{"compound": "low-density amorphous structure of InGaZnO₄ at 5.53 grams per cubic centimetre", "system": "Zn atom (bonded to 4 O; 3.21 Å from the defect) at an O vacancy (charge +2; the missing O was bonded to 1 In, 1 Ga and 2 Zn; nearest metals Ga at 2.4 Å, In at 2.5 Å, Zn at 2.5 Å, Zn at 2.8 Å and Ga at 3.2 Å)", "method": "HSE06 on r2SCAN geometries", "remark": "such values missed their lab check; a learned potential made the glass", "quadrupole coupling C_Q of ⁶⁷Zn [MHz]": 38.0}
{"compound": "a-InGaZnO (In:Ga:Zn = 1:1:4)", "system": "Zn atom (bonded to 4 O at 1.90 to 2.03 Å) (the lower in coupling of 2 such), quenched, defect-free, sample ID 3", "method": "r2SCAN meta-GGA", "remark": "such values missed their lab check; a learned potential made the glass; the sign means little, as η is near 1", "quadrupole coupling C_Q of ⁶⁷Zn [MHz]": -20.0, "field-gradient asymmetry η": 0.99}
{"compound": "amorphous In-Ga-Zn oxide (In:Ga:Zn = 3:1:1)", "system": "Zn atom (neighbours O at 1.88, 1.93 and 2.00 Å; nearest metal In at 3.00 Å; 2.36 Å from the defect) at an O vacancy (charge +2; the missing O was bonded to 2 In and 2 Zn; nearest metals In at 2.2 Å, In at 2.3 Å, Zn at 2.4 Å, Zn at 2.8 Å and Zn at 3.0 Å)", "method": "LAK on r2SCAN geometries", "remark": "such values missed their lab check; a learned potential made the glass", "quadrupole coupling C_Q of ⁶⁷Zn [MHz]": 48.0, "field-gradient asymmetry η": 0.63}
{"compound": "a-InGaZnO (In:Ga:Zn = 3:1:2)", "system": "Zn atom (neighbours O at 1.87, 1.97 and 1.99 Å; H at 1.91 Å; nearest metal In at 3.02 Å; 1.91 Å from the defect) at an O vacancy holding one H (charge +1; as H on metal; the missing O was bonded to 3 In and 1 Zn; nearest metals Zn at 2.0 Å, In at 2.2 Å, In at 2.5 Å, In at 2.5 Å and In at 3.6 Å)", "method": "HSE06 on r2SCAN geometries", "remark": "such values missed their lab check; a learned potential made the glass; the sign means little, as η is near 1", "quadrupole coupling C_Q of ⁶⁷Zn [MHz]": 35.0, "field-gradient asymmetry η": 0.99}
{"compound": "amorphous ternary oxide containing gallium and zinc in a mole ratio of 1 to 2", "system": "Zn atom (bonded to 4 O at 1.92 to 2.09 Å), quenched, defect-free, sample ID 2", "method": "HSE06 on r2SCAN geometries", "remark": "such values missed their lab check; a learned potential made the glass", "quadrupole coupling C_Q of ⁶⁷Zn [MHz]": 22.6}
{"compound": "amorphous In-Ga-Zn oxide (In:Ga:Zn = 5:1:6)", "system": "Zn atom (bonded to 3 O; to 4 O without the defect; 1.83 Å from the defect) at an O vacancy (charge 0; the missing O was bonded to 1 In and 3 Zn; nearest metals In at 1.5 Å, Zn at 1.8 Å, Zn at 1.9 Å, Zn at 2.6 Å and Zn at 3.0 Å)", "method": "HSE06 on r2SCAN geometries", "remark": "such values missed their lab check; a learned potential made the glass", "quadrupole coupling C_Q of ⁶⁷Zn [MHz]": 17.5}
{"compound": "amorphous ternary oxide containing indium and zinc in a mole ratio of 1 to 2", "system": "Zn atom (bonded to 5 O at 2.02 to 2.18 Å), quenched, defect-free, sample ID 1", "method": "HSE06 on r2SCAN geometries", "remark": "such values missed their lab check; a learned potential made the glass", "quadrupole coupling C_Q of ⁶⁷Zn [MHz]": 15.6}
{"compound": "a-InGaZnO (In:Ga:Zn = 4:1:1)", "system": "Zn atom (bonded to 4 O; 2.70 Å from the defect) at interstitial H (charge -1; as H on metal; nearest metals Zn at 1.7 Å, Ga at 1.7 Å, Zn at 2.3 Å, Zn at 2.7 Å and Ga at 3.1 Å)", "method": "LAK on r2SCAN geometries", "remark": "such values missed their lab check; a learned potential made the glass; usually not the lowest form at this charge; the sign means little, as η is near 1", "quadrupole coupling C_Q of ⁶⁷Zn [MHz]": -16.0}
{"compound": "amorphous ternary oxide containing indium and zinc in a mole ratio of 1 to 1", "system": "Zn atom (bonded to 4 O; 2.25 Å from the defect) at interstitial H (charge -1; as a hydroxyl; nearest metals Zn at 2.3 Å, In at 2.5 Å, In at 2.6 Å, In at 2.8 Å and In at 2.8 Å)", "method": "r2SCAN meta-GGA", "remark": "such values missed their lab check; a learned potential made the glass; metals trap two of the electrons, and in HSE06 such forms are almost never as stable as charge +1; includes a lasting rearrangement of the glass", "quadrupole coupling C_Q of ⁶⁷Zn [MHz]": -11.7, "field-gradient asymmetry η": 0.40}
{"compound": "a-InGaZnO (In:Ga:Zn = 1:3:2)", "system": "Zn atom (bonded to 5 O; 3.56 Å from the defect) at an O vacancy (charge +2; the missing O was bonded to 1 In, 1 Ga and 2 Zn; nearest metals In at 2.4 Å, Zn at 2.5 Å, Zn at 2.8 Å, Ga at 3.0 Å and Ga at 3.3 Å)", "method": "r2SCAN meta-GGA", "remark": "such values missed their lab check; a learned potential made the glass", "quadrupole coupling C_Q of ⁶⁷Zn [MHz]": 16.8, "field-gradient asymmetry η": 0.29}
{"compound": "amorphous In-Ga-Zn oxide (In:Ga:Zn = 1:3:6)", "system": "Zn atom (bonded to 4 O; 3.74 Å from the defect) at an O vacancy holding one H (charge -1; as H on metal; the missing O was bonded to 2 Ga and 2 Zn; nearest metals Ga at 1.8 Å, Ga at 2.2 Å, Zn at 2.4 Å, Zn at 2.6 Å and Zn at 2.9 Å)", "method": "HSE06 on r2SCAN geometries", "remark": "such values missed their lab check; a learned potential made the glass; metals trap two of the electrons, and in HSE06 such forms are almost never as stable as charge +1", "quadrupole coupling C_Q of ⁶⁷Zn [MHz]": -27.0}
{"compound": "amorphous ternary oxide containing indium and zinc in a mole ratio of 2 to 1", "system": "Zn atom (bonded to 4 O; 4.00 Å from the defect) at an O vacancy (charge +2; the missing O was bonded to 3 In and 1 Zn; nearest metals Zn at 1.9 Å, In at 2.3 Å, In at 2.6 Å, In at 2.7 Å and In at 3.2 Å)", "method": "LAK on r2SCAN geometries", "remark": "such values missed their lab check; a learned potential made the glass", "quadrupole coupling C_Q of ⁶⁷Zn [MHz]": 30.4}
{"compound": "a-InGaZnO (In:Ga:Zn = 2:1:2)", "system": "Zn atom (bonded to 5 O at 1.95 to 2.18 Å), quenched, defect-free, sample ID 2", "method": "r2SCAN meta-GGA", "remark": "such values missed their lab check; a learned potential made the glass", "quadrupole coupling C_Q of ⁶⁷Zn [MHz]": 6.5, "field-gradient asymmetry η": 0.58}
{"compound": "a-InGaZnO (In:Ga:Zn = 1:1:2)", "system": "Zn atom (bonded to 4 O; 3.13 Å from the defect) at an O vacancy (charge +2; the missing O was bonded to 2 In and 2 Zn; nearest metals Zn at 1.7 Å, In at 2.6 Å, Ga at 3.0 Å, Zn at 3.1 Å and Zn at 3.2 Å)", "method": "r2SCAN meta-GGA", "remark": "such values missed their lab check; a learned potential made the glass; includes a lasting rearrangement of the glass", "quadrupole coupling C_Q of ⁶⁷Zn [MHz]": 23.0, "field-gradient asymmetry η": 0.76}
{"compound": "a-InGaZnO (In:Ga:Zn = 2:1:1)", "system": "Zn atom (bonded to 4 O; 3.94 Å from the defect) at an O vacancy holding two H (charge 0; as two H on metals; the missing O was bonded to 4 In; nearest metals In at 1.9 Å, In at 2.4 Å, In at 2.6 Å, In at 3.5 Å and In at 3.6 Å)", "method": "HSE06 on r2SCAN geometries", "remark": "such values missed their lab check; a learned potential made the glass; includes a lasting rearrangement of the glass", "quadrupole coupling C_Q of ⁶⁷Zn [MHz]": 19.5}
{"compound": "amorphous Ga-Zn oxide (Ga:Zn = 5:1)", "system": "Zn atom (bonded to 4 O; 3.50 Å from the defect) at interstitial H (charge -1; as H on metal; nearest metals Ga at 1.6 Å, Ga at 2.5 Å, Ga at 2.8 Å, Ga at 3.0 Å and Ga at 3.3 Å)", "method": "LAK on r2SCAN geometries", "remark": "such values missed their lab check; a learned potential made the glass; usually not the lowest form at this charge; the sign means little, as η is near 1", "quadrupole coupling C_Q of ⁶⁷Zn [MHz]": -18.6}
{"compound": "a-InGaZnO (In:Ga:Zn = 1:2:1)", "system": "Zn atom (bonded to 5 O; 2.74 Å from the defect) at interstitial H (charge +1; as a hydroxyl; nearest metals Ga at 2.5 Å, In at 2.7 Å, Zn at 2.7 Å, In at 2.9 Å and Ga at 2.9 Å)", "method": "LAK on r2SCAN geometries", "remark": "such values missed their lab check; a learned potential made the glass", "quadrupole coupling C_Q of ⁶⁷Zn [MHz]": 20.3}
{"compound": "amorphous In-Zn oxide (In:Zn = 1:3)", "system": "Zn atom (bonded to 4 O at 1.98 to 2.03 Å), defect-free, quenched sample 2", "method": "r2SCAN with semicore states", "remark": "such values missed their lab check; a learned potential made the glass", "quadrupole coupling C_Q of ⁶⁷Zn [MHz]": 17.1}
{"compound": "amorphous ternary oxide containing gallium and zinc in a mole ratio of 1 to 1", "system": "Zn atom (bonded to 4 O; 3.19 Å from the defect) at interstitial H (charge +1; as a hydroxyl; nearest metals Zn at 2.4 Å, Zn at 2.4 Å, Zn at 2.5 Å, Ga at 2.6 Å and Ga at 2.7 Å)", "method": "r2SCAN meta-GGA", "remark": "such values missed their lab check; a learned potential made the glass; includes a lasting rearrangement of the glass", "quadrupole coupling C_Q of ⁶⁷Zn [MHz]": 25.2, "field-gradient asymmetry η": 0.30}
{"compound": "amorphous ternary oxide containing indium and zinc in a mole ratio of 1 to 5", "system": "Zn atom (bonded to 4 O; 3.55 Å from the defect) at an O vacancy (charge 0; the missing O was bonded to 1 In and 4 Zn; nearest metals Zn at 1.7 Å, Zn at 1.7 Å, In at 2.3 Å, Zn at 2.3 Å and Zn at 2.4 Å)", "method": "HSE06 on r2SCAN geometries", "remark": "such values missed their lab check; a learned potential made the glass; it may ionize in a larger cell", "quadrupole coupling C_Q of ⁶⁷Zn [MHz]": -11.6}